When CuVO$_2$ (space group R$\bar{3}$m) is calculated with r2SCAN, the density is 5.51 g/cm³, the energy above competing phases is 109 meV/atom and the cohesive energy is 5.42 eV/atom.
When NaNi$_2$TeO$_6$ (space group C2) is calculated with r²SCAN+U, the density is 4.66 g/cm³ and the energy above competing phases is 36 meV/atom.
We ran PBE on I-copper tungsten selenide and found that its density is 5.46 g/cm³, its energy above competing phases is -24 meV/atom and its cohesive energy is 4.04 eV/atom.
When B2 SmZn is calculated with PBE, the density is 7.45 g/cm³, the energy above competing phases is -31 meV/atom and the states at Fermi level is 1.19 per eV per atom.